Q: What does ωB97X-D3(BJ) give for the gas-phase protolysis NiCp2 + N2H4 → Ni(NH2NH)Cp + CpH?
A: The reaction entropy at 298 K and 1 bar is 15.8 J/(mol K) and the zero-point contribution to the reaction enthalpy is 0.4 kJ/mol.

Q: What does ωB97M-V//ωB97X-D3(BJ) give for gaseous Ru(CO) (name: carbonylruthenium) (remark: spin-contaminated)?
A: The change in the anion's energy on relaxing from the neutral's geometry is -0.05 eV.

Q: What does r²SCAN+rVV10 give for Mo(C6H6)2 adsorbed on a full inhibitor layer of butanethiol (bound by BuSH → C4H9S* + ½ H2; 5.6 per nm²) on clean (100)-oriented TiN surface (surface cell area 1.78 nm²) (remark: not checked against measurements; a structure isn't fully relaxed; its electronic state is in doubt; the reference layer relaxed to a lower form)?
A: The molecular adsorption energy (negative if bound) is -0.35 eV.

Task: estimate the RPBE//rev-vdW-DF2 result for SiF3* dissociation to SiF2* + F* on Si-terminated PtSi(011) (cell axes ordered b < a < c) (remark: not checked against measurements).
Answer: reaction energy (each species adsorbed separately) -0.01 eV

Q: What does HSE06 on r²SCAN+rVV10 geometries give for a free-standing (001) film of 6 cation layers cut from tetragonal (P42/nmc) Hf0.5Zr0.5O2 (indexed on a 3.6 × 3.6 × 5.2 Å cell, Hf and Zr in alternate planes, with 1 × (O added as a peroxide) on each face per 26 Å² cell) (remark: this method missed its lab check; the k-mesh can miss a band edge)?
A: The ionisation energy (from the bulk band edge, mean of both faces) is 8.95 eV.

Q: What does HSE06 give for the hydrogen interstitial next to a zinc monovacancy in InGaZnO4 (P2/m) (Ga and Zn ordered in rows, charge 0, spin 1/2, about C1 symmetry, nucleus: Zn with 4 O at 1.97 to 2.00 Å, 2.0 Å from the atom with the most spin) (remark: this charge is never the stable one; the isotropic part lacks core polarization)?
A: The isotropic ⁶⁷Zn hyperfine coupling a is -16.1 MHz and the axial ⁶⁷Zn hyperfine coupling b (A∥ = a + 2b) is -0.93 MHz.

Task: estimate the r2SCAN result for a carbon self-interstitial next to a scandium-for-silicon substitution in 4H-SiC (P6_3mc) (4H polytype, charge -1, Cs symmetry, local vibrational mode: the highest of 3, mainly a stretch of C-C).
Answer: share of the mode's kinetic energy (on the defect's C) 0.58, share of the mode's kinetic energy (on a C 1.35 Å from the defect's C) 0.40, share of the mode's kinetic energy (on a Si 1.72 Å from the defect's C) 0.02 and angle of the motion from the c axis (for the defect's C) 81 degrees

Q: What does LAK on r²SCAN geometries give for a Zn atom (bonded to 4 O; 3.82 Å from the defect) at an O vacancy holding one H (charge -1; as H on metal; the missing O was bonded to 2 Ga and 2 Zn; nearest metals Ga at 1.3 Å, Zn at 1.8 Å, Zn at 2.1 Å, Zn at 3.2 Å and Zn at 3.4 Å) in amorphous GaZnO_x (Ga/Zn = 1/1) (remark: such values missed their lab check; a learned potential made the glass; metals trap two of the electrons, and in HSE06 such forms are almost never as stable as charge +1; the sign means little, as η is near 1)?
A: The quadrupole coupling C_Q of ⁶⁷Zn is 11.4 MHz.

Q: What does harmonic transition-state theory on rev-vdW-DF2 give for CNH2* → CNH* + H* on the Si-terminated C54-TiSi2(111) surface (remark: this method missed its lab check on barriers; the surface itself rearranges)?
A: The log10 of the backward rate constant in s⁻¹ (300 °C, per site at unit coverages) is 5.1.

Task: estimate the rev-vdW-DF2 result for Ni in place of one Si atom in the top plane of the Si-terminated tetragonal WSi2(112) surface (remark: metastable, as the impurity lies lower away from the site).
Answer: height of Ni above the clean surface's top atoms -0.25 Å, displacement of Ni from the lattice site 0.76 Å, distance from Ni to the nearest Si 2.23 Å, distance from Ni to the nearest W 2.56 Å, Bader charge of Ni -0.40 e and largest displacement of a host atom 0.38 Å

Task: estimate the LAK result for rock-salt TaC (Fm-3m) (remark: not checked against measurements).
Answer: product ρλ of resistivity and mean free path (constant mean free path) 6.97 ×10⁻¹⁶ Ω m²

Q: What does rev-vdW-DF2 on r²SCAN+rVV10 geometries give for one iridium atom on an unsupported 1T-phase HfSe2 monolayer with one selenium vacancy on the upper side (remark: not checked against measurements; may not be converged; leaving the opening costs more)?
A: The barrier to pass through the sheet from where it lands (from above) is 1.78 eV and the barrier to pass through the sheet from where it lands (from below) is 1.03 eV.

Task: estimate the transition-state theory on ωB97M-V//r²SCAN+rVV10 result for (2,4-dimethylpentadienyl)(ethylcyclopentadienyl)ruthenium adsorbed on a full inhibitor layer of trimethoxy(propyl)silane (bound by Si(nPr)(OMe)3 + H* → SiC5H13O2* + CH4O; 2.8 per nm²), less one molecule per cell, on a-SiO2 with an OH site density of 4.1 sites/nm² (surface cell area 1.45 nm²) (remark: not checked against measurements; one patch of a glass that a learned potential made; the slab has a lower form; with estimated vibrations).
Answer: Arrhenius activation energy of molecular desorption (250 °C) 0.95 eV, log10 of the rate constant of molecular desorption in s⁻¹ (150 °C) 7.6, log10 of the rate constant of molecular desorption in s⁻¹ (250 °C) 9.8 and log10 of the rate constant of molecular desorption in s⁻¹ (350 °C) 11.2

Task: estimate the HSE06 result for an N vacancy close to the Si3N4/GaN interface for the two polar orientations of GaN (3.3 Å into the GaN from interface 2, the N face, (000-1), of GaN against Si3N4, total charge +2, reaction: H in the N vacancy → the vacancy + H on a nearby anion) (remark: one path at one site in one model; not checked against measurements).
Answer: reaction energy (final less initial state) -0.64 eV

Task: estimate the r²SCAN+rVV10 result for column-ordered Sc-substituted AlN (33.3% of cations, whole columns along c) in the layered hexagonal structure with the buckling fixed at zero (Al32Sc16N48 cell at its equilibrium lattice parameters).
Answer: lattice constant a 3.419 Å and lattice constant c 4.318 Å

Task: estimate the RPBE result for the fcc Ir(111)/C (12.1 atoms/nm²)/fcc Ir(111) interface (bottom layer named first, in-plane close-packed rows parallel, upper lead aligned with lower lead) (remark: the same calculation in r2SCAN missed its lab check; an idealized interface; a lower structure may exist).
Answer: work of separation (at the weakest cut) 2.27 J/m²

Task: estimate the harmonic transition-state theory on r²SCAN+rVV10//rev-vdW-DF2 result for the reaction CO2* → CO* + O* on Si-terminated Mo5Si3(110) (remark: the same calculation in rev-vdW-DF2 missed its lab check on barriers).
Answer: log10 of the forward rate constant in s⁻¹ (200 °C) 7.5, log10 of the forward rate constant in s⁻¹ (300 °C) 8.5, log10 of the forward rate constant in s⁻¹ (400 °C) 9.3, log10 of the backward rate constant in s⁻¹ (300 °C, per site at unit coverages) -5.1 and log10 of the reaction probability per collision from the gas (300 °C) -1.5

Task: estimate the PBEsol with a finer k-mesh on r²SCAN+rVV10 geometries result for a shorted capacitor of wurtzite AlN (0001) between Ti-ended TiN(111) electrodes (6 cation planes thick, rock-salt TiN strained to fit the film, abrupt single-domain model) (remark: the same calculation in r2SCAN+rVV10 missed its lab check; the film is so thin that its interfaces distort its middle; sensitive to spin; includes any change in the interface's bonding).
Answer: change in the electron barrier on polarization switching (pointing away from the electrode minus toward it) -0.23 eV

Q: What does G0W0 from r²SCAN + r²SCAN relaxation energies give for the tungsten interstitial in InAl7N8 (Cm) (ordered alloy) (remark: a lower state may be missing; spin-orbit coupling matters here, and is left out; less sure for a partly filled d or f shell; the host's gap may be too narrow; not converged with the cell's size; not checked against measurements)?
A: The transition level above valence band (+1/0) is 4.34 eV.

Task: estimate the rev-vdW-DF2 result for the elementary step CpH* → (Cp)* + H* over Mo(110) (remark: not checked against measurements).
Answer: reaction energy (each species adsorbed separately) -0.68 eV

Task: estimate the rev-vdW-DF2 result for the surface reaction HCO_ads → CH_ads + O_ads on NiSi(010) terminated by both Ni and Si atoms (axis convention b < a < c) (remark: this method missed its lab check).
Answer: activation barrier from the adsorbed reactant 1.02 eV

Task: estimate the r²SCAN+rVV10 result for hexafluorobutadiene adsorbed on bare Ni(111) (coverage 1.20 per nm², intact).
Answer: deformation energy of the surface 0.10 eV, deformation energy of the adsorbate 6.65 eV, interaction energy of the deformed adsorbate and surface -8.93 eV and nonlocal dispersion term of the adsorption energy -0.70 eV

Task: estimate the HSE06 on r²SCAN geometries result for an In atom (bonded to 4 O; 2.48 Å from the defect) at an O vacancy holding two H (charge +2; as one H on metal and a hydroxyl; the missing O was bonded to 3 In and 1 Ga; nearest metals In at 2.1 Å, Ga at 2.1 Å, In at 2.4 Å, In at 2.6 Å and In at 3.3 Å) in amorphous InGaO_x (In/Ga = 2/1) (remark: such values missed their lab check, which had only other elements; a learned potential made the glass).
Answer: quadrupole coupling C_Q of ¹¹⁵In -223 MHz

Q: What does HSE06 give for a tin-for-gallium substitution in wurtzite GaN (P6_3mc) (net charge +1 e)?
A: The distance from Sn to N (the 3 nearest N) is 2.03 Å, the stretching force constant between Sn and N (the 3 nearest N) is 13.3 eV/Å², the distance from Sn to N (the 4th nearest N) is 2.05 Å and the stretching force constant between Sn and N (the 4th nearest N) is 12.2 eV/Å².

Q: What does HSE06 on r²SCAN+rVV10 geometries give for a free-standing (100) film of 6 cation layers cut from body-centred tetragonal (P42/mnm) AlN (indexed on a 5.3 × 5.3 × 3.1 Å cell, bare) (remark: not checked against measurements; the k-mesh can miss a band edge)?
A: The electron affinity (from the bulk band edge, mean of both faces) is 1.43 eV.

Q: What does r²SCAN-D4//ωB97X-D3(BJ) give for the gas-phase dissociative electron attachment e⁻ + Ni(CNMe) → Ni + CNMe⁻ (as loosely held pieces) (CNMe: methyl isocyanide) (remark: not checked against measurements; the double hybrid and the other functionals disagree; an electronic state is unsure)?
A: The thermochemical threshold energy at 0 K is 2.02 eV.

Task: estimate the LDA result for perovskite SrTiO3 ((110) film clamped to the lattice of SrIrO3, space group Cc, pseudocubic axes a ≤ b, single domain at 0 K and fixed strain) (remark: the same calculation in r2SCAN+rVV10 missed its lab check; seems to include a switch that may be irreversible; the cell is polar, so this may be a frozen ferroelectric's response; r2SCAN+rVV10 missed a lab check of how strain shifts anatase's soft mode; omits the quantum motion that keeps real SrTiO3 non-polar).
Answer: polarization induced by 1 MV/cm (normal to the film, in the softer sense) 28.14 μC/cm² and energy density stored at 1 MV/cm (normal to the film, in the softer sense) 5.57 J/cm³

Task: estimate the r²SCAN+rVV10 result for the reaction [C5H14NSi]* + Hf(NMe2)4 → NMe2* + [C5H14NSi]Hf(NMe2)3* (Hf(NMe2)4 = tetrakis(dimethylamido)hafnium) at a full inhibitor layer of (dimethylamino)trimethylsilane (bound by SiMe3(NMe2) → SiC5H14N* + ½ H2; 1.8 per nm²) on clean Pt(111) (surface cell area 1.67 nm²).
Answer: Bader charge of the reacting Pt atom at the transition state 0.04 e and Bader charge of the reacting Hf atom at the transition state 2.42 e

Q: What does transition-state theory on rev-vdW-DF2//r²SCAN+rVV10 give for the reaction [C6H5N]H* + Ru(EtCp)2 → [C6H5N]Ru(EtCp)* + EtCpH (Ru(EtCp)2 = bis(ethylcyclopentadienyl)ruthenium) at a full inhibitor layer of aniline (bound by aniline + OH* → C6H6N* + H2O; 2.3 per nm²), less one molecule per cell, on hydroxylated monoclinic ZrO2(-111), with 4.5 bridging OH per nm² (1.33 nm² cell, gas at 10 Pa) (remark: not checked against measurements; with estimated vibrations)?
A: The log10 of the net rate per site in s⁻¹, ignoring competing reactions (150 °C) is -24.0, the log10 of the net rate per site in s⁻¹, ignoring competing reactions (250 °C) is -19.8 and the log10 of the net rate per site in s⁻¹, ignoring competing reactions (350 °C) is -16.9.

Q: What does r2SCAN give for an added fluorine atom in amorphous WN (lowest-energy site, averaged over cells) (remark: a learned potential made the glass)?
A: The distance from F to the nearest host atom is 2.08 Å and the coordination number of F is 4.

Task: estimate the PBE0-D3(BJ)//ωB97X-D3(BJ) result for the gas-phase formation of BCl2SiCl3 and SiCl4 from BCl3 and Si2Cl6 by silylation (remark: not checked against measurements).
Answer: activation enthalpy at 298 K (from separated reactants, singlet path) 224.1 kJ/mol

Task: estimate the RPBE//rev-vdW-DF2 result for the reaction Ru(C6H6)(chd)* → Ru(C6H6)* + chd* on Ru(0001) precovered with 7.5 H per nm² (1.59 nm² cell, chd: 1,3-cyclohexadiene) (remark: only an estimate, as no saddle converged; the reactant is unbound in this method, so this means little).
Answer: activation barrier from the adsorbed reactant 3.41 eV